Computed values

| formula | symmetry | case | method | remark | result |
|---|---|---|---|---|---|
| In7GaSe8 | - | neutral Se vacancy (site 1 of 4) in a sheet, 32-atom cell | HSE | doubtful | E_vac − E_CBM 4.4 eV |
| monoclinic Mn₂SrF₆ | C2/m | - | PBEsol+DMFT | not the ground state | largest persistent d-electron local moment in the paramagnet 4.920 μB; highest instantaneous on-site magnetic moment of the d electrons 4.928 μB |
| Ba3Sr | P-6m2 | (11-20) surface, 6.4 Å film | rev-vdW-DF2 | doubtful: it includes the strain energy of another functional's geometry | E_surf 0.4 J/m2 |
| MgHgZn6S4Te4 | Pm | - | GGA-PBEsol | - | average distance between Mg and its 4 nearest neighbours 2.696 angstrom; average distance between Hg and its 4 nearest neighbours 2.755 angstrom |
| Hf4FeNiAs2 | Pm | - | HSE | - | calculated E_g 0.0 eV |
| tetragonal RhEuSi₃(100) | I4mm | 6.2 Å thin film | GGA-PBEsol | - | D(E) averaged from about 0.2 eV below to about 0.2 eV above E_F 1.162 states/eV per atom; electron spin polarization in an energy window around E_F 67.20 %; maximum local spin moment 6.742 μB |
| lacunar spinel V4GeSe8 | F-43m | (001) surface, 5.0 Å film | r²SCAN | doubtful: the result may owe much to the strain of another method's geometry | maximum local spin moment 1.494 μB |
| ScAl2Si | P4/mmm | Ga substituting for Al, 1 in 16 | DFT-LDA | doubtful: it includes the strain energy of another functional's geometry | energy of substitution -0.1 eV |
| rhombohedral Sc₈CAs₃S₃ | R-3m | As-site Si, substituted fraction x = 1/6 | r²SCAN | - | energy of substitution 1.8 eV |
| tetragonal ordered Ba₂.₅Sr₀.₅Mg₂ | P4/mmm | - | GGA-PBEsol | - | D(E) averaged from about 0.4 eV below to about 0.4 eV above E_F 1.077 states/eV per atom |
| rhombohedral Al₆N₅P | R3 | - | PET-OMat-S+D3(BJ) (machine-learned potential) | - | V/N 12 Å³/atom |
| Bi6O3GeS5 | Cm | far pair | r²SCAN | doubtful: it includes the strain energy of another functional's geometry | pairwise interaction energy ΔE_int (positive = repulsive) -0.872 eV |